Simulation summary

[MACE-MPA-0 (machine-learned potential)] intermetallic LuAuIn (space group P31m, no. 157), Cd(Au) defect (next to 3 In and 6 Lu), 1 in 9: substitution energy = 1.35 eV
[HSE] intermetallic PtAg₅ (space group P6̄2m, no. 189), (101̄0) surface, 17.0 Å film: work function = 4.04 eV
[r2SCAN+rVV10] intermetallic Fe₄Rh₅Cu (space group P4/mmm, no. 123), (101) surface, 8.8 Å film (remark: doubtful: it includes the strain energy of another functional's geometry): surface energy = 2.82 J/m2
[MS-B86bl] intermetallic FePt₂Ni (space group I4̄m2, no. 119) (remark: doubtful: it includes the strain energy of another functional's geometry): energy of formation = -0.22 eV/atom
[HSE] intermetallic Mo₂RhNi (space group Pmmm, no. 47), V(Ni) (q = 0) defect, 32-atom cell: density of states within about 0.4 eV of the Fermi level = 0.503 states/eV per atom
[r2SCAN+D3(BJ)] SbTeI (space group C2/m, no. 12), S(Te) defect, 1 in 12: lattice constant a = 13.83 Å, lattice constant b = 4.242 Å, lattice constant c = 9.371 Å, mean distance from the doped site to its 3 nearest neighbours = 2.640 Å, change in volume per atom = -0.878 %
[r²SCAN] Ta₂MoGe₂Si₄ (space group C2, no. 5): energy of formation = -0.31 eV/atom
[GGA-PBEsol] calcium zinc arsenide (CaZnAs) (space group C2/m, no. 12): computed band gap = 0.35 eV
[WC] intermetallic La₃FeAu (space group C2/m, no. 12), (010) surface, 3.8 Å film: work function = 1.48 eV
[r²SCAN] intermetallic Ca₄Mg₅Sc (space group P4/mmm, no. 123): lattice constant a = 3.825 Å, lattice constant c = 20.16 Å, density = 1.839 g/cm³, mean distance to the nearest neighbour = 3.349 Å, shortest distance between two atoms = 3.164 Å
[mBEEF] CdGeO₃ (space group C2/c, no. 15), (001) surface, 5.3 Å film: computed band gap = 1.84 eV
[GW (G₀W₀@r2SCAN)] SnPt₃S₃Se₅ (space group Pm, no. 6), V(S) (q = 0) defect (next to 1 Pt and 2 Sn), 24-atom cell: computed widest gap near the Fermi level = 1.056 eV, computed gap between filled and empty levels = 1.056 eV
[r²SCAN] Mo₃VS₄Se₄ (space group Imm2, no. 44), Fe(Mo) defect (next to 4 S and 2 Se), 1 in 6: density of states within about 0.4 eV of the Fermi level = 0.125 states/eV per atom
[GGA-PBEsol] Ag₂HgSiS₄ (space group Pmn2₁, no. 31), Sb(Hg) defect, 1 in 4: net spin moment of the cell = 0.997 μB, largest spin moment on one atom = 0.230 μB
[GGA-PBEsol] barium vanadium fluoride (BaV₂F₆) (space group P3̄1m, no. 162), (112̄0) surface, 11.0 Å film (remark: not the ground state): ionization energy = 2.85 eV
[LDA] Mg₂BrI₃ (space group Pm, no. 6): volume = 30.6 Å³/atom